Computed values

## Li1 Ru2 Si1 (Fm-3m, no. 225)
r²SCAN results
cell volume per atom: 12.0 Å3/atom